Simulation summary

| Compound | Symmetry | Theory | Remark | Effective mass of electrons [m0] |
|---|---|---|---|---|
| Ba3PtO4 | I4/mmm | PBEsol | doubtful | 0.49 |
| Zn4SSeTe2 | Amm2 | r²SCAN+SOC | - | 0.15 |
| orthorhombic Ti$_{2}$Si$_{3}$C$_{5}$ | Imm2, #44 | MVS | - | 0.50 |
| CsTaOBr3Cl | P1 | r2SCAN | doubtful | 1.83 |
| tetragonal GaB$_{2}$N$_{2}$P | I$\bar{4}$m2, #119 | PBEsol | doubtful | 0.40 |
| triclinic SnGe$_{3}$RuP$_{4}$ | P1, #1 | r2SCAN | - | 0.23 |
| monoclinic MoSeTe | Pm, #6 | rVV10 | doubtful | 0.73 |
| trigonal Hg$_{3}$Ga$_{3}$Te$_{2}$SeI$_{3}$ | P31m, #157 | rVV10 | - | 0.13 |
| orthorhombic Cs$_{4}$Au$_{2}$PSb | Amm2, #38 | optB88-vdW | - | 0.46 |
| tetragonal SrSiAs$_{2}$ | I$\bar{4}$2d, #122 | HSE06 | - | 0.37 |
| tetragonal CaAl$_{2}$Te$_{4}$ | P4/nbm, #125 | PBEsol | doubtful | 0.24 |
| tetragonal AgHg$_{2}$GaS$_{4}$ | I$\bar{4}$2m, #121 | mTASK | - | 0.15 |
| NaAlH4 | Cmcm | GAM | - | 0.90 |
| triclinic Au$_{4}$Se$_{4}$BrCl$_{3}$ | P1, #1 | LDA | - | 0.29 |
| tetragonal K$_{2}$MgZnAs$_{2}$ | P$\bar{4}$m2, #115 | LMBJ | - | 0.25 |
| trigonal Pb$_{2}$SnSTe$_{2}$ | P$\bar{3}$m1, #164 | PBEsol | - | 0.13 |